We ran HISS on the (010) surface of Rh2CuAl8 (space group C2/m) (6.8 Å film) and found that its theoretical band gap is 0.00 eV.

We ran BLYP on In5As3PSb (space group P1) and found that its theoretical band gap is 0.00 eV.

We ran r²SCANh on Na6AsPS8 (space group #6) and found that its theoretical band gap is 3.31 eV.

We ran HSE06+D3 on an isolated sheet of SnPt3S8 (space group #10) (1 layer thick) and found that its theoretical band gap is 2.36 eV.

When an YAgCu(110) slab (space group #107) (t_film = 7.5 Å) is calculated with HSE06, the theoretical band gap is 0.00 eV.

We ran mBEEF on LaY6LuSi8 (space group #8) and found that its theoretical band gap is 0.00 eV.

We ran HISS on Ba2YS3 (space group P-3m1) and found that its theoretical band gap is 0.00 eV.

When a SrMg2Zn2(100) slab (space group #139) (t_film = 13.3 Å) is calculated with TM, the theoretical band gap is 0.00 eV.